Calculated properties

r2SCAN-D4/SMD//B3LYP-D4 predicts that aqueous Ga-O scission with H3PO4 as the etching species (Ga(OH)2(H2O)-OGa(OH)2(H2O) cluster for Ga2O3) (3 additional explicit water molecules, 1 M etchant, pathway in which the metal first binds the incoming group) (remark: this method missed its lab check; the change with temperature is unreliable; the metal has fewer neighbors than in many solids, so may react far more easily than its film; the metal may hold too few waters; ωB97M-V's barriers on metals are below measured ones; forms with a further bridge, which can be much lower, were left out) has a log10 of the Eyring rate per bond in s⁻¹ (80 °C, 1 mol/L of etchant) of 9.1 and a log10 of the Eyring rate per bond in s⁻¹ (160 °C, 1 mol/L of etchant) of 9.8.

G0W0@r2SCAN + r2SCAN relaxation energies predicts that a palladium interstitial in rhombohedral LAO (remark: a lower state may be missing; less sure for a partly filled d or f shell; r2SCAN misplaces the host's 4f levels; the host's gap may be too narrow; not converged with the cell's size; not checked against measurements) has a transition level above valence band (+2/+1) of 2.77 eV and a transition level above valence band (+1/0) of 3.70 eV.

ωB97M-V/SMD//B3LYP-D4 with 12 explicit outer waters gives aqueous [Cu(C6H5O)(H2O)2] (T-shaped, singlet, ligand bound by 1 phenolic O; ligand, in any protonation state: phenolate) a total intrinsic atomic orbital charge on the outer waters of 0.02 e.

r2SCAN+rVV10 on rev-vdW-DF2 geometries predicts that an ordered monolayer of the amine C6H7N (R-NH2 → RNH2*, R = phenyl) on clean RuAl(110) surface (molecular coverage 3.19 nm⁻², 2 per periodic cell) (remark: not checked against measurements; r2SCAN+rVV10's magnetism here may be an artefact; a ring has leant over, and binds through its carbons) has a reaction energy per molecule (from the uncoated surface and the gas, negative if favourable) of -1.68 eV.